LiGaGe-type lithium zinc antimonide / DFT (r2SCAN) / calculated energy gap 0.8 eV
Al2Ga5Mg5 [C2/m, #12] / DFT (r2SCAN) / elastic shear modulus 20.2 GPa / elastic modulus (E) 54.0 GPa / lateral contraction ratio ν 0.34 / calculated density 3.85 g/cc / bulk modulus B 55.0 GPa / universal elastic anisotropy index 0.36
Au3Pd4Mg [I4/mmm, #139] / DFT (r2SCAN) / reflectance at 450 nm 54 % / reflectance at 550 nm 56 % / reflectance at 633 nm 60 % / reflectance at 650 nm 61 %
Cu5NiMg2 [P4/mmm, #123] / DFT (r2SCAN) / CIE L* 87 / a* (CIELAB colour) -2 / CIELAB b* (+ yellow, − blue) 13 / CIELAB chroma C* 13
Ru4MoHf5 [P4/mmm, #123] / DFT (r2SCAN) / average Bader charge of Hf 1.47 e / average Bader charge of Mo -1.08 e / average Bader charge of Ru -1.57 e
AlMnRb2Se4 [Fddd, #70] / r2SCAN+rVV10 / local magnetic moment on Mn 3.74 Bohr magnetons / local magnetic moment on Se -0.03 Bohr magnetons
NaGdTiO4 [P4/nmm] / DFT (r2SCAN) / conduction-band effective mass parallel to the ab plane 0.61 m₀
Rb2MnTe2 [Ibam] / r2SCAN+rVV10 / average Bader charge of Rb 0.78 e / average Bader charge of Mn 0.89 e / average Bader charge of Te -1.22 e